First-principles data

| Compound | Case | Functional | Remark | Binding energy (positive if bound) relative to interstitial H 7.0 Å into the 4H-SiC (Fermi level at the VBM of 4H-SiC) [eV] |
|---|---|---|---|---|
| Si vacancy with added H near the interface of SiO2 on the polar faces of 4H-SiC | depth 3.2 Å in the 4H-SiC, SiO₂ on Si-face (0001), interface 1 | HSE06 hybrid DFT | one site in one model; the defect moves or rebonds away from this site; the passivant doesn't stay bonded at the defect; not checked against measurements | 1.05 |